W₃V₂C₂N₃ [Pm], biaxially strained by +3% in the (001) plane / DFT-LDA (remark: doubtful) / energy relative to the unstrained cell: 46.52 meV/atom
B1 ZnO, (001) biaxial strain, ε∥ = +1.6%, ε⊥ = 0 / rigid-ion Morse (force field) / energy relative to the unstrained cell: 5.999 meV/atom / mean in-plane stress, positive in tension: 6.274 GPa
GeSc₂SeTe₃, 2D form, ε_biax = +1% in plane / rev-vdW-DF2 / energy relative to the unstrained cell: 1.366 meV/atom / mean in-plane stress, positive in tension: 1.101 N/m
PtCs₂C₂ [P-3m1], biaxially strained by -0.75% in the (10-10) plane / r2SCAN meta-GGA / energy relative to the unstrained cell: 1.606 meV/atom / mean in-plane stress, positive in tension: -1.157 GPa
Zn₈S₇Se [Pm], -1.5% uniaxial strain parallel to [010] / Stillinger-Weber (force field) / energy relative to the unstrained cell: 1.002 meV/atom / uniaxial stress, positive in tension: -1.129 GPa
Ge₂SiN₄ [Cc], biaxially strained by -1.5% in the (010) plane / SevenNet-0 (machine-learned potential) / energy relative to the unstrained cell: 6.295 meV/atom / mean in-plane stress, positive in tension: -6.304 GPa
CaIn2Si2 [P4mm], -1% biaxial strain in the (001) plane / AM05 / energy relative to the unstrained cell: 1.833 meV/atom / mean in-plane stress, positive in tension: -1.085 GPa
spinel CdLu₂S₄, biaxially strained by +0.8% in the (001) plane / r2SCAN meta-GGA / energy relative to the unstrained cell: 0.628 meV/atom / mean in-plane stress, positive in tension: 0.615 GPa
AlGaP₂ [Pmc2₁], +1.2% uniaxial strain parallel to [001] / SevenNet-l3i5 (machine-learned potential) / energy relative to the unstrained cell: 1.377 meV/atom / uniaxial stress, positive in tension: 1.769 GPa
Sn₂Si₃CGe₄ [Imm2], biaxially strained by -1% in the (001) plane / PET-OMAD-S (machine-learned potential) / energy relative to the unstrained cell: 1.530 meV/atom / mean in-plane stress, positive in tension: -1.168 GPa
AuCuAl4 [Cccm], +1.2% uniaxial strain along [100] / EAM (force field) / energy relative to the unstrained cell: 0.335 meV/atom / uniaxial stress, positive in tension: 0.494 GPa
In2PAs [I-42d], +2.4% biaxial strain in the (100) plane, other dimensions held / GFN1-xTB (tight binding) / energy relative to the unstrained cell: 11.84 meV/atom / mean in-plane stress, positive in tension: 2.746 GPa